DFT results

At the hybrid DFT (HSE06) level, MoFeSi [F-43m] shows a theoretical band-gap energy of 0.3 eV.

According to r²SCAN+U+rVV10, RbTl2MnCl5 [I4/mcm] has a theoretical band-gap energy of 3.5 eV.

At the hybrid DFT (HSE06) level, La3O4Br [Cmcm] shows a theoretical band-gap energy of 5.3 eV.

According to hybrid DFT (HSE06), Cs3Bi2NpSe6 [C2/m] has a theoretical band-gap energy of 2.1 eV.

At the hybrid DFT (HSE06) level, Hf5Te4 [I4/m] shows a theoretical band-gap energy of 0.0 eV.

According to hybrid DFT (HSE06), C14H14BrNO5 [P21] has a theoretical band-gap energy of 2.9 eV.

According to hybrid DFT (HSE06), Mn(SO4)Cl [C2/c] has a theoretical band-gap energy of 2.6 eV.

At the DFT (r2SCAN) level, Nb2Ru5B2Sb [P4/mbm] shows a theoretical band-gap energy of 0.0 eV.

At the DFT (r2SCAN) level, Nb3Mn8Rh [P3m1] shows a theoretical band-gap energy of 0.0 eV.

At the DFT (r2SCAN) level, BaSr2Au9 [R-3m] shows a theoretical band-gap energy of 0.0 eV.

At the hybrid DFT (HSE06) level, Zr2Fe2Si2C [C2/m] shows a theoretical band-gap energy of 0.0 eV.

According to hybrid DFT (HSE06), CaMg2Cu2Sn2 [R-3m] has a theoretical band-gap energy of 0.0 eV.